formula & symmetry & system & functional & average displacement of first-nearest-neighbor atoms away from the defect site [Å] & maximum atomic displacement in the host lattice [Å] \\
\hline
ordered In$_{0.5}$Al$_{0.5}$BP$_{2}$ & R3m, rhombohedral & neutral P monovacancy (V$_\text{P}$) (next to 1 Al and 3 B), 32-atom host supercell & r²SCAN & 0.585 & 0.933 \\
K$_{2}$Hg$_{2}$BiSb & P$\bar{6}$m2, hexagonal & neutral antisite Bi on the Sb sublattice (Bi$_\text{Sb}$), 24-atom host supercell & PBEsol & 0.056 & 0.056 \\
C15 LaRu$_{2}$ & Fd$\bar{3}$m, cubic & neutral Ru monovacancy (V$_\text{Ru}$), 24-atom host supercell & LDA & 0.060 & 0.107 \\
CuCrSe$_{2}$ (copper chromium diselenide) & R3m, rhombohedral & neutral Cr monovacancy (V$_\text{Cr}$), 28-atom host supercell & LDA & 0.006 & 0.157 \\